Calculated properties

Mo(110), with half a layer of O in threefold hollows (2×1), surface Mo atom (bonded to H, 2 O and 10 Mo; 1.1 Å below the adsorbate-free surface's top heavy atom) beside reacted SiH3(NMe2) (split into C2H8NSi (on Mo and O) and H (on Mo)), coverage 0.89 per nm²; PBEsol ΔSCF on r2SCAN+rVV10 geometries (remark: its lab check passed, but had no case like this; other products may be lower); Mo 3d5/2 XPS peak position on a Fermi-referenced binding-energy scale calibrated with one measured line 228.27 eV; molybdenum 3d5/2 core-electron binding energy shift (ΔCEBE) from the same level in the substrate 0.37 eV